Formula & Case & Theory & Remark & Result \\
\hline
free-standing (100) slab of polar orthorhombic (Pca21) HfO$_{2}$ with 4 cation layers & c as the polar axis, uptake of 2 H$_{2}$O per surface in a 25 Å² cell & one-shot HSE06 on r2SCAN+rVV10 orbitals and geometries & not checked against measurements; sensitive to the arrangement of H; the k-mesh can miss a band edge & depth of the bulk conduction band minimum below the mean vacuum level of the two faces 0.74 eV \\
a free-standing (111) film of 8 cation layers cut from polar orthorhombic (Pca21) Hf0.5Zr0.5O2 & polar axis c, Hf and Zr in alternate planes, with 4 × (O replaced by 2 F) on each face per 45 Å² cell & r2SCAN+rVV10 & not checked against measurements; the k-mesh can miss a band edge & electron affinity χ of the negatively poled surface, referenced to the bulk conduction band minimum 5.25 eV \\